DFT results

[ωB97M-V//ωB97X-D3(BJ)] gaseous Cr(C2H4)(CO)5, name: pentacarbonyl(ethylene)chromium: Cr 3d character of the vertically ionized orbital = 71 %, O 2p character of the vertically ionized orbital = 15 %, C 2p character of the vertically ionized orbital = 10 %, root-mean-square radius of the orbital emptied on vertical ionisation = 1.6 Å
[r2SCAN] 2H-WS2 (P63/mmc), C(S)–Va(S), 2H polytype, at the measured lattice, charge -1, Cs but nearly C3v symmetry, local vibrational mode: the 2nd highest of 3, mainly a stretch of W-C: harmonic isotopic shift Δν relative to ¹²C on ¹³C labeling of the defect's C atom = -29.2 cm^-1
[r2SCAN] 3C-SiC (F-43m), O(C)–H(i), 3C polytype, charge +1, C2v symmetry, local vibrational mode: the 3rd highest of 3 (remark: may lie within the host's longitudinal optical band): fraction of the mode's kinetic energy localized on the defect's H atom = 0.74, angle between ⟨110⟩ and the displacement of the defect H atom = 1 degrees
[r2SCAN] (111) GaP surface (F-43m), step-cut slab, t = 18.9 Å, 2D cell parameters 7.71 Å, 7.71 Å and 60°, on one side, P at 1.17 Å inward of the atom nearest the vacuum (remark: may depend on the slab's thickness): Bader effective charge Q = -0.89 e, closest P-Ga contact = 2.39 Å
[PBE0-D3(BJ)//ωB97X-D3(BJ)] bimolecular oxidative-addition reaction between RuH2(PF3)3(g) and SiH2Cl2(g) producing RuH2(SiH2Cl)Cl(PF3)3(g) (remark: the same calculation in ωB97M-V missed its lab check on transition metals' reaction enthalpies; an atom bridges the metal and another atom in the product): ΔH_rxn at 298 K = -77.3 kJ mol⁻¹
[harmonic transition-state theory on optB88-vdW//rev-vdW-DF2] reaction Hf(HN(CH3)2)(N(CH3)2)(NH2)* → Hf(N(CH3)2)(NH2)* + HN(CH3)2* on Hf/N-terminated HfN(100) (remark: the same calculation in rev-vdW-DF2 missed its lab check on barriers; the barrier may be too low, as DFT didn't follow the whole path): log10 of the forward rate coefficient in s⁻¹ at 200 °C = 7.1, log10 of the forward rate coefficient in s⁻¹ at 300 °C = 8.2, log10 of the forward rate coefficient in s⁻¹ at 400 °C = 8.9, common logarithm of the rate constant of the back reaction in s⁻¹ per site, at 300 °C and unit coverages = 7.1
[ωB97M-V//r2SCAN+rVV10] fluorine-terminated m-HfO2(-111) with a F surface density of 18.3 nm⁻², reaction Hf(hfac)2* + 2 F* → Hf vacancy + HfF2(hfac)2(g) at a top Hf atom (originally bonded to 6 F; already out on the surface, 6.3 Å from its lattice site), rebuilt surface geometry, in-plane cell area 1.31 nm² (remark: not checked against measurements; crowded by its periodic images; the surface has many rebuilt forms, and lower ones may exist; the surface is metastable, as it has a lower form): ΔE_des of the etch product = 3.57 eV
[optB86b-vdW on r2SCAN geometries] ZrB2 (P6/mmm), dissolved Pd, rich limits set by the pure elements or spontaneous vacancies, ignoring other compounds (remark: not checked against measurements; may not be converged with the cell's size; this route is in doubt): equilibrium activation energy for diffusion by the interstitial mechanism, relative to its most stable site (Zr-rich limit) = 8.43 eV, equilibrium activation energy for diffusion by the interstitial mechanism, relative to its most stable site (B-rich limit) = 8.97 eV
[rev-vdW-DF2] TiSi2(111) surface reaction SiH3N(CH3)2* → SiH2N(CH3)2* + H* (C54 structure, Si-terminated slab, 10.3 at./nm² of preadsorbed Cl), 1.36 nm² surface supercell (remark: this method missed its lab check on clean surfaces' barriers; the layer has a lower arrangement that the search missed; the surface itself rearranges; counts from the reactant's rearranged layer; the top may be too high, as its layer is in a higher form than the reactant's; may include a further rebuilding of the surface): transition-state energy referenced to the vapour-phase reactant = 0.94 eV
[r2SCAN+rVV10] fluorinated anatase-phase TiO2(001) with 4.7 nm⁻² of terminal F, after replacing 1.6 nm⁻² O by 2 F each, surface unit cell of 1.28 nm² (remark: a rebuilt layer, which a real surface needn't reach): vacuum level shift relative to the unmodified surface, referenced to the electrostatic potential deep in the slab = 0.06 eV
[r2SCAN on HSE06 geometries] wurtzite AlN (P63mc), Hf(Al)–N(i), charge +1, spin 1/2, about C1 symmetry, nucleus: N with 1 N at 1.34 Å, 1 Al at 1.80 Å and 1 Hf at 2.05 Å, part of the defect and with the most spin (remark: in a test radical the isotropic part was over 25% off the all-electron value): ¹⁴N isotropic hyperfine coupling constant = 38.4 MHz, ¹⁴N dipolar HFCC A_dip (A∥ = A_iso + 2A_dip) = 29.4 MHz
[r2SCAN with semicore states] amorphous 4:1:1 indium-gallium-zinc oxide, O atom (bonded to 2 In and 1 Ga at 1.82 to 2.22 Å), non-defective cell, melt-quench realization 7 (remark: such values missed their lab check; a learned potential made the glass): oxygen-17 quadrupolar coupling C_Q = 4.69 MHz
[r2SCAN+rVV10] single Mg adatom at a close-packed step of Ir(100): adsorption energy difference between the foot of the step and the terrace (step minus terrace, negative if the step is favored) = -0.312 eV
[PBEsol ΔSCF on HSE06 geometries] orthorhombic Hf0.5Zr0.5O2(100) on amorphous SiO2, O atom (bonded to 1 Si at 1.70 Å, 1 Hf at 2.11 Å and 1 Zr at 2.24 Å; 2.4 Å from the defect's centre; 0.4 Å into the orthorhombic Hf0.5Zr0.5O2 from the interface) at an O vacancy with 2 La in place of Zr and Hf beside it (charge 0; 0.8 Å into the orthorhombic Hf0.5Zr0.5O2 from the interface) in a stack (remark: atoms' shifts narrowly missed their lab check; one small model of the interface; the alloy is an ordered stand-in): O 1s core-level shift vs. the average line in pristine orthorhombic Hf0.5Zr0.5O2 = 1.07 eV, initial-state (ground-state) contribution to the O 1s CLS vs. the mean line in pristine orthorhombic Hf0.5Zr0.5O2 = 0.58 eV, screening part of the O 1s XPS chemical shift, measured from the mean line position within the orthorhombic Hf0.5Zr0.5O2 with the defect absent = 0.49 eV
[ωB97X-D3(BJ)] Ta(N(CH3)2)5 + Si2H6 → Ta(N(CH3)2)4(SiH3) + SiH3N(CH3)2 (silylation, gas phase): ΔS‡(298 K, 1 bar) relative to separated reactants on the singlet surface = -230.5 J/(mol K), ZPE contribution to ΔH‡ relative to the separated reactants on the singlet surface = 21.4 kJ mol⁻¹
[PBEsol (partly with r2SCAN force constants) + T-matrix and Boltzmann transport] cubic AlAs, Ge(As), defect charge +1, spin moment 2 μB, concentration 1·10²⁰ cm⁻³, RTA solution at T = 300 K, neglecting scattering by free electrons and holes (remark: the same calculation in r2SCAN missed its lab check on dopants that give free carriers; the defect's scattering is probably a little low; leaves out scattering by the defect's spin or reorientation; rough, as its electronic state depends on the k-points; sensitive to a small gap between the defect's levels): upper cutoff frequency for 50% of the cumulative phonon thermal conductivity = 1.6 THz, phonon mean free path (MFP) at which cumulative κ reaches 50% of the total = 260 nm
[r2SCAN] Lu-substituted polar orthorhombic HfO2 with Lu on 6.25% of cation sites and 1.56% of the O sites vacant to compensate it, lattice-matched to the polar phase's (111) plane under -2% biaxial strain, own minimum-energy orientation, cation disorder from a single Hf30Lu2O63 SQS (remark: not checked against measurements): relative energy with respect to the ferroelectric Pca2_1 film = -0.8 meV per formula unit
[r2SCAN+rVV10] 2H-MoTe2 (P63/mmc), Pb on Mo's site (remark: this charge state isn't settled): shortest Pb–Te bond length, q = +2 = 2.91 Å, displacement of Pb from the lattice site in charge state +2 = 0.28 Å
[RPBE//rev-vdW-DF2] NH2N* → NHN* + H* on Rh(100) (remark: not checked against measurements): reaction energy with each species adsorbed separately = -0.50 eV
[ωB97M-V//ωB97X-D3(BJ)] the gas-phase abstraction NiCl2 + GeH3 → NiCl + GeH3Cl (remark: this method missed its lab check on transition metals' reaction enthalpies): ΔH_rxn at 298 K = -61.1 kJ mol⁻¹, ΔrG(100 °C, 1 bar) = -58.6 kJ mol⁻¹, ΔrG(200 °C, 1 bar) = -58.4 kJ mol⁻¹, ΔrG(300 °C, 1 bar) = -58.2 kJ mol⁻¹, ΔrG(400 °C, 1 bar) = -58.0 kJ mol⁻¹
[ωB97M-V/SMD//B3LYP-D4 with no outer waters] [Fe(C3H2O4)3]³⁻ in aqueous solution, octahedral, sextet, ligand bound by 6 carboxyl O; ligand, in any protonation state: malonate: intrinsic atomic orbital (IAO) charge of the Fe atom = 1.90 e, mean intrinsic atomic orbital charge per malonate ligand = -1.63 e, spin density condensed to the iron atom = 4.33
[HSE06] ordered Ga0.75Al0.25P (P-43m), Ce(Al), alloy with an ordered atomic arrangement (remark: not checked against measurements): only stable charge state q = 0.00 e
[optB88-vdW//rev-vdW-DF2] reaction Ni(iPr-amd)2* → Ni(iPr-amd)* + iPr-amd* on Ni/Si-terminated NiSi(111) precovered with 1.3 N(CH3)2 per nm², 1.54 nm² cell, iPr-amd: N,N'-diisopropylacetamidinate (remark: the same calculation in rev-vdW-DF2 missed its lab check on clean surfaces' barriers; the surface itself rearranges; the layer rearranges into a higher form than its reference, and a lower one may exist; the clean surface was searched harder than the layer; DFT didn't follow the whole path; the clean surface's value is doubtful): ΔΔE_TS (covered − clean, each vs. gas phase) = 0.39 eV
[DD-PBE0 on HSE06 geometries] hexagonal BN, B(N)–N(B), at the measured lattice, charge -1, spin 1/2, about C1 symmetry, nucleus: B with 3 N at 1.38 to 1.45 Å, 2.49 Å from the atom with the most spin (remark: this charge is never the stable one): isotropic ¹¹B hyperfine coupling constant = 2.32 MHz, ¹¹B anisotropic hyperfine constant b (A∥ = a + 2b) = 2.40 MHz, ¹¹B quadrupolar coupling constant CQ = 3.63 MHz, Voronoi spin population of the atom = 0.035 electrons